Calculated properties

scheelite-type W2BiNaO8 [I-4] by r²SCAN → shear modulus 31.9 GPa, Young's modulus 84.5 GPa, Poisson ratio 0.32, density 7.61 g/cm³, hydrostatic bulk modulus 79.0 GPa, universal anisotropy index 0.77
Sr2CaSn6 [C2/m] by r²SCAN → shear modulus 13.5 GPa, Young's modulus 36.2 GPa, Poisson ratio 0.34, density 5.51 g/cm³, hydrostatic bulk modulus 36.8 GPa, universal anisotropy index 0.99
Nb5Mo4Fe [P4/mmm] by r²SCAN → shear modulus 71.9 GPa, Young's modulus 194 GPa, Poisson ratio 0.35, density 9.19 g/cm³, hydrostatic bulk modulus 210 GPa, universal anisotropy index 0.83
hexagonal In3IrRhTi3 [P-6] by r²SCAN → shear modulus 69.0 GPa, Young's modulus 178 GPa, Poisson ratio 0.29, density 9.23 g/cm³, hydrostatic bulk modulus 142 GPa, universal anisotropy index 0.05
orthorhombic AlCu [Pmmn] by r²SCAN → shear modulus 76.8 GPa, Young's modulus 192 GPa, Poisson ratio 0.25, density 5.70 g/cm³, hydrostatic bulk modulus 126 GPa, universal anisotropy index 0.09; vs observed: AlCu (body-centred orthorhombic): Young's modulus = 138 GPa; AlCu (body-centered orthorhombic): density = 5.13 g/cm³
AuGa2Te4 [P-42m] by r²SCAN+rVV10 → shear modulus 13.3 GPa, Young's modulus 36.0 GPa, Poisson ratio 0.35, density 6.62 g/cm³, hydrostatic bulk modulus 40.0 GPa, universal anisotropy index 0.91
Y2Au4Zn5 [Fmmm] by r²SCAN → shear modulus 43.9 GPa, Young's modulus 116 GPa, Poisson ratio 0.32, density 10.4 g/cm³, hydrostatic bulk modulus 107 GPa, universal anisotropy index 0.28
trigonal ordered ZrCu2Ga0.5Al0.5 [P-3m1] by r²SCAN → shear modulus 70.7 GPa, Young's modulus 182 GPa, Poisson ratio 0.28, density 7.29 g/cm³, hydrostatic bulk modulus 140 GPa, universal anisotropy index 0.04
CeCoSi [P4/nmm] by r²SCAN → shear modulus 40.8 GPa, Young's modulus 103 GPa, Poisson ratio 0.26, density 6.77 g/cm³, hydrostatic bulk modulus 71.8 GPa, universal anisotropy index 0.87
rhombohedral Sn2Ag2Mg2Sr [R-3m] by r²SCAN → shear modulus 27.4 GPa, Young's modulus 69.2 GPa, Poisson ratio 0.26, density 5.75 g/cm³, hydrostatic bulk modulus 47.4 GPa, universal anisotropy index 1.9
cubic ZrCa6S8 [Fm-3m] by r²SCAN → shear modulus 37.5 GPa, Young's modulus 91.5 GPa, Poisson ratio 0.22, density 2.70 g/cm³, hydrostatic bulk modulus 54.7 GPa, universal anisotropy index 0.18
tetragonal ZnPdNiTi [I-4m2] by r²SCAN → shear modulus 57.1 GPa, Young's modulus 155 GPa, Poisson ratio 0.35, density 8.61 g/cm³, hydrostatic bulk modulus 174 GPa, universal anisotropy index 4.3